First-principles data

At the r2SCAN level, the Ta 4f core level of D03 Ta₃W (reference: tantalum, in space group 229) shows an electron binding energy with the Fermi level taken as zero of 21.64 eV, a BE shift of 0.04 eV, a core-level shift excluding final-state screening of -0.04 eV and a final-state contribution to the CLS of 0.08 eV.
At the r2SCAN level, orthorhombic ScRhSi₂ (Pnma, #62) shows an intraband plasma frequency Ωp of 2.5 eV, a root mean square electron velocity on the Fermi surface of 0.48 ×10⁶ m/s, a logarithmic average phonon frequency ω_log of 25 meV, an Allen–Dynes root-mean-square phonon frequency ω2 of 29 meV, an electron-phonon coupling constant λ times mean square phonon energy of 190 meV² and a phonon energy at which the cumulative electron-phonon coupling λ(ω) reaches half its total of 26 meV.
At the r2SCAN level, monoclinic LaSbF₈ (P2₁/m, #11) shows a maximum phonon frequency of 715 1/cm, an ωLO,max at Γ of 715 1/cm, a ⟨ωph⟩ of 280 1/cm, a Debye temperature ΘD based on the mean phonon frequency ⟨ω⟩ of 538 K, a largest frequency gap in the phonon band structure of 111 1/cm and a zero-point vibrational energy of 52.1 meV/atom.
At the HSE06+SOC level, holes in CaHPO4 (P1) (remark: The holes are so heavy that they may hop rather than move in bands, which the calculation assumes) shows a (S²σ/τ)_max at T = 300 K of 3.7 ×10¹⁰ W/(m K² s), a (S²σ/τ)_max at T = 600 K of 3.1 ×10¹⁰ W/(m K² s) and a (S²σ/τ)_max at T = 900 K of 3.4 ×10¹⁰ W/(m K² s).
At the r2SCAN level, tetragonal ZrGeSb (P4/nmm, #129) shows a ħω_ph at 50% of cumulative ρ(77 K) of 15 meV.
At the r2SCAN level, cubic ReTeS (F4̄3m, #216) shows a ⟨ωph⟩ of 214 1/cm, a Debye temperature ΘD based on the mean phonon frequency ⟨ω⟩ of 410 K, a largest frequency gap in the phonon band structure of 112 1/cm, a zero-point vibrational energy of 39.7 meV/atom and a constant-volume specific heat capacity at 298 K of 0.194 J/g·K.
According to r2SCAN+SOC, holes in monoclinic Ba₅Bi₂O₂ (C2/m, #12) (remark: The undoped crystal's own electrons and holes change the coefficient by 10 μV/K or more up to 10¹⁹ per cm³ at 900 K, and the second set's often at heavier doping and lower temperature too. Those values hang on the gap, and on giving electrons and holes the same relaxation time. r2SCAN usually makes a gap too narrow. HSE06 gives these bands a gap of 1.11 eV) has a 600 K Seebeck coefficient when doped to 1e+18 carriers per cubic centimeter of 699 μV K⁻¹, a 600 K Seebeck coefficient when doped to 1e+19 carriers per cubic centimeter of 502 μV K⁻¹, a 600 K Seebeck coefficient when doped to 1e+20 carriers per cubic centimeter of 306 μV K⁻¹ and a 600 K Seebeck coefficient when doped to 1e+21 carriers per cubic centimeter of 117 μV K⁻¹.
At the r2SCAN level, monoclinic ScGaAl₂O₆ (C2/c, #15) (T = 300 K) shows a lattice thermal conductivity along the a axis of 7.3 W/(m·K), a b-direction phonon thermal conductivity kph of 7.8 W/(m·K) and a lattice thermal conductivity along [001] of 12 W/(m·K).